Simulation summary

HSE06 run on Ge4STe3 (R3m), +1% biaxial strain in the (0001) plane, other dimensions held finished: calculated smallest direct gap = 0.471 eV
mBJ run on K5AgO2Se (P4/mmm), on the lattice of K5AgO2Po finished: calculated smallest direct gap = 3.146 eV
HSE06 run on tetragonal ordered CuGa0.5Al0.5S2 (I-4), uniaxial strain ∥ [110]: -3% finished: calculated smallest direct gap = 2.700 eV, hole mass (harmonic mean over directions) = 0.698 m_e, energy relative to the unstrained cell = 5.503 meV/atom, uniaxial stress, positive in tension = -2.952 GPa
HSE06 run on tetragonal SnAl2S (I-42d) finished: calculated smallest direct gap = 1.902 eV, hole mass (harmonic mean over directions) = 1.136 m_e
PBE0 run on orthorhombic ZrScNO2 (I212121) finished: calculated smallest direct gap = 4.572 eV
WC run on rutile stannic oxide (P42/mnm), +1.5% equibiaxial strain in (100) finished: calculated smallest direct gap = 0.265 eV [experiment: unstrained SnO2 (P42/mnm): band gap = 3.6 eV (bulk)]
DD-r2SCANH run on monoclinic PbIn2Cl2Br2 (C2/m) finished: calculated smallest direct gap = 2.992 eV
HSE06+D3 run on rhombohedral Sn2HfSe6 (R-3), (0001) plane strained biaxially by +2%, remaining dimensions unchanged finished: calculated smallest direct gap = 1.158 eV, energy relative to the unstrained cell = 7.738 meV/atom, mean in-plane stress, positive in tension = 2.304 GPa